Simulation summary

According to DFT (PBEsol), trigonal In2GaN3 in P3m1 has an E_form of -0.2 eV atom⁻¹.

According to DFT-LDA, Pb5S4Se in Immm (remark: doubtful: it includes the strain energy of another functional's geometry) has an E_form of -0.6 eV atom⁻¹.

According to PET-OMat-S (machine-learned potential), rhombohedral In2Ga2AlP5 in R3m has an E_form of -0.4 eV atom⁻¹.

At the PET-MAD-S 1.6 (machine-learned potential) level, monoclinic Cd3TeSe2 in Cm shows an E_form of -0.7 eV atom⁻¹.